Simulation summary

Compound & Symmetry & Case & Method & Remark & Result \\
\hline
Ta$_2$AlC & P6$_3$/mmc, no. 194 & Mn diffusion by exchange with a vacancy, on Al's site, paired with a vacancy of Al & r²SCAN & not checked against measurements; activation energies built on it missed their lab check & migration barrier (within the (001) plane) 0.90 eV; top of the highest hop in which the guest moves (above the lowest guest-vacancy pair) 0.90 eV \\
Mo3Al & Pm-3n & Os migration by the vacancy mechanism, on Mo's site, paired with a vacancy of Mo & RPBE on r²SCAN geometries & not checked against measurements; an upper bound; activation energies built on it missed their lab check & migration barrier (along [100]) 3.23 eV; upper bound on the migration barrier (in all three dimensions) 3.27 eV; top of the highest hop in which the guest moves (above the lowest guest-vacancy pair) 2.29 eV \\
diffusion of the O interstitial or interstitialcy along the Σ11 (113)[1-10] symmetric tilt grain boundary in rock-salt TiN & - & - & GGA-PBEsol & not checked against measurements & migration barrier (along [1-10]) 1.36 eV; migration barrier (along [33-2]) 2.79 eV; migration barrier in the easiest direction minus the bulk's 0.52 eV; migration barrier in the easiest direction minus the bulk's, plus the segregation energy -5.59 eV \\
NbN (niobium nitride) & P-6m2, no. 187 & Ga diffusion by exchange with a vacancy, on N's site, paired with a vacancy of N & RPBE on r²SCAN geometries & not checked against measurements; activation energies built on it missed their lab check & migration barrier (within the (001) plane) 3.04 eV; upper bound on the migration barrier (in all three dimensions) 5.10 eV; top of the highest hop in which the guest moves (above the lowest guest-vacancy pair) 1.62 eV \\